Calculated properties

DFT (PBE) run on Ga₂NAs in P3m1 finished: average DOS within approximately ±0.2 eV of the Fermi level = 0.145 states/eV per atom